dissociative electron ionisation of isolated AlH2(OSiH3) (products: AlH2, rearranged SiH3O⁺, 2 e⁻) was studied in ωB97M-V//ωB97X-D3(BJ) (remark: not checked against measurements), where its thermodynamic energy threshold E_thr at 0 K equals 11.98 eV. polar orthorhombic (Pca21) HfO2 with Yb on 6.25% of the cation sites and compensating vacancies on 1.56% of the O sites (fully relaxed, single Hf30Yb2O63 SQS) was studied in GGA-PBEsol, where its average low-frequency dielectric constant at constant strain equals 22.1, its static dielectric constant for E ∥ a (long axis), clamped cell equals 19.7, its static dielectric tensor component ε22 at constant strain equals 23.9 and its clamped static relative permittivity along the polar axis c equals 22.7.